DFT results

compound  space group  method  formation energy from the elements [eV atom⁻¹]
Pt2Pd3Cu  P4/mmm  r²SCAN+D3(BJ)-ATM  -0.06
CsAg2OCl  P4/mmm  GAM  -0.65